Simulation summary

AlHg2KS4 in I222, no. 23, neutral Hg_Al, 32-atom supercell, referenced to the pure elements
functional: r²SCAN
formation energy: 4.45 eV

Sc6Sb3AsSe2 in C2/m, no. 12, neutral Se_Sc (site 1 of 2), 36-atom supercell, referenced to the pure elements
functional: HSE06
remark: doubtful: it includes the strain energy of another functional's geometry
formation energy: 3.53 eV

ZrHf6C3N4 in C2/m, no. 12, neutral V_N (next to 3 Hf and 3 Zr), 42-atom supercell, referenced to the pure elements
functional: r²SCAN+SOC
remark: doubtful: it includes the strain energy of another functional's geometry
formation energy: 3.56 eV

Al2CuPd in P4/mmm, no. 123, neutral V_Al, 32-atom supercell, referenced to the pure elements
functional: MACE-MPA-0 (machine-learned potential)
formation energy: 1.01 eV

Ga3In4PAs6 in P1, no. 1, neutral As_i, 28-atom supercell, referenced to the pure elements
functional: r²SCAN
formation energy: 2.88 eV

ordered In0.25Ga0.75P0.25As0.75 in R3m, no. 160, neutral V_Ga (site 2 of 3), 32-atom supercell, referenced to the pure elements
functional: HSE06
remark: doubtful: it includes the strain energy of another functional's geometry
formation energy: 4.74 eV

Tl3TaS3Se in R3m, neutral Tl vacancy, 32-atom cell, from the pure elements
functional: AM05
remark: doubtful: it includes the strain energy of another functional's geometry
formation energy: 1.74 eV

AlLa5Se8 in I-4, no. 82, neutral V_Se (site 2 of 2), 28-atom supercell, referenced to the pure elements
functional: LDA
remark: doubtful: it includes the strain energy of another functional's geometry
formation energy: 3.80 eV